DFT results

Q: What does DFT (r2SCAN) give for cubic Ge [Fd-3m, #227] (under a constant hydrostatic pressure of 8 GPa, in tension along [100], other stresses relaxed, stress and strain counted from the hydrostatic state) (remark: past the first instability in r2SCAN)?
A: The spacing of the Ge-Ge neighbours stretched most by the load at 22.5% strain in tension is 2.501 angstrom, the spacing of the Ge-Ge neighbours stretched most by the load at 23.5% strain in tension is 2.505 angstrom, the spacing of the Ge-Ge neighbours stretched most by the load at 25% strain in tension is 2.511 angstrom and the spacing of the Ge-Ge neighbours stretched most by the load at 27.5% strain in tension is 2.517 angstrom.